{"compound": "Ta(C2H4)I4(a) → TaI4(a) + C2H4(a) at the Al-terminated Al3Ta(110) surface", "method": "r2SCAN+rVV10//rev-vdW-DF2", "remark": "this method puts whole depositions too far uphill", "ΔE_r (each adsorbed species calculated separately) [eV]": -0.64}